MnN (P4, #75) by r2SCAN → volume 9.3 Å³/atom
MgCl2 (P42/mnm), (310) surface by r2SCAN (remark: perhaps lowered by a distortion) → surface energy 0.30 J/m2
W₃N₄ (I4̄3d, #220) by HSE06 → density 15.63 g/cm³, energy above competing phases 879 meV/atom
Ga₁₃K₆Ge₁₃As₈ (F4̄3m, #216) by r2SCAN+rVV10 → calculated band gap 0.00 eV